Computed values

DD-RSH-CAM gives Cr at a substitutional site in cubic C (Fd-3m) (remark: this charge state isn't settled) a r_min(Cr–C), charge state q = 0 of 1.77 angstrom, an off-center displacement of Cr (charge state 0) of 0.03 angstrom, a r_min(Cr–C), charge state q = -1 of 1.77 angstrom and an off-center displacement of Cr (charge state -1) of 0.02 angstrom.